Simulation summary

1. Li4CrMn3O8 (lithium chromium manganese oxide) in P-1, #2: PBE+U max. atomic spin moment m_s 3.830 μ_B
2. ordered Hf0.75Zr0.25N in C2/m, #12, -1.5% uniaxial strain along [010]: DFT-r2SCAN maximum distance from N to its first-shell neighbors 2.325 angstrom, mean ε_trans 0.430 %
3. ordered WS1.5Se0.5 in P3m1, #156, +1.2% biaxial strain in the (0001) plane: PBE+D3(BJ) unit-cell edge length a 3.223 angstrom, lattice parameter c 12.24 angstrom, D_calc 8.186 g cm⁻³, average nearest-neighbor distance ⟨d_NN⟩ 2.438 angstrom, min. Se–1NN distance 2.533 angstrom, maximum distance from Se to its first-shell neighbors 2.533 angstrom
4. WReS4 in P21/m: rev-vdW-DF2 unit-cell edge length a 5.695 angstrom, lattice parameter b 3.174 angstrom, lattice parameter c 12.24 angstrom, D_calc 7.532 g cm⁻³, average nearest-neighbor distance ⟨d_NN⟩ 2.397 angstrom, lattice parameter β (conventional cell) 96.84 degrees
5. NaAgCl2 (sodium silver chloride) in P4/mmm, #123: DFT-PBE minimum optical phonon frequency ω_min at the Γ point (imaginary modes negative) 49.66 cm^-1, mean high-frequency relative permittivity 3.708, static refractive index n(0) averaged over directions 1.926, Δn (n_e − n_o) 0.006
6. HfSnTe4 (hafnium tin telluride) in Imma, #74: DFT-r2SCAN (remark: without LO-TO splitting) highest Γ-point phonon frequency 169 cm^-1
7. NaBiO2 (sodium bismuth oxide) in C2/c, #15: AM05 (remark: without LO-TO splitting) highest Γ-point phonon frequency 368 cm^-1
8. VS2 (vanadium sulfide), nanosheet: LDA (VWN) net magnetic moment μ 0.20 Bohr magnetons per atom
9. CdHfBr6 (cadmium hafnium bromide) in R3, #146: PBE+D3(BJ) single-crystal elastic constant C33 20.48 GPa, single-crystal elastic constant C44 4.81 GPa, Poisson's ratio from the Hill-averaged bulk and shear moduli 0.266
10. intermetallic Pt2Ni3Cu5 in C2/m, #12, -3% uniaxial strain along [100]: PET-OMat-S (machine-learned potential) strain energy 7.721 meV per atom, uniaxial tensile stress (negative in compression) -6.657 GPa
11. marcasite FeTe2 in Pnnm, #58: MS2 theoretical lowest direct bandgap 0.939 eV
12. MnTiO3 (manganese titanium oxide) in R3c, #161: DFT-r2SCAN unit-cell edge length a 5.176 angstrom, lattice parameter c 13.80 angstrom, D_calc 4.691 g cm⁻³, average nearest-neighbor distance ⟨d_NN⟩ 1.916 angstrom, min. Ti–1NN distance 1.871 angstrom, maximum distance from Ti to its first-shell neighbors 1.871 angstrom; vs experimental value: a = 5.205, c = 13.7 Å (LiNbO3 structure (MnTiO3 II)), density 4.68 g/cm³ (LiNbO3 structure (MnTiO3-II))
13. YbSi (ytterbium silicide) in Cmcm, #63, +3% biaxial strain in the (100) plane: DFT-r2SCAN cell volume per atom 23.8 A^3/atom
14. intermetallic TaW2Cr2 in I4/mmm, #139: MACE-MPA-0 (machine-learned potential) Voigt–Reuss–Hill shear modulus 94.85 GPa, Young's modulus (Voigt–Reuss–Hill average) 256.6 GPa, single-crystal elastic constant C11 477.1 GPa, single-crystal elastic constant C12 202.6 GPa, single-crystal elastic constant C13 198.4 GPa, single-crystal elastic constant C33 463.7 GPa
15. beta-LiAsSe2: DFT-r2SCAN (remark: doubtful: it includes the strain energy of another functional's geometry) relative energy E_rel (reference: C2/m structure) -16.88 meV per atom
16. In3GaSe4 in P3m1, +1.2% uniaxial strain along [1-100]: PET-OMat-S+D3(BJ) (machine-learned potential) cell volume per atom 28.4 A^3/atom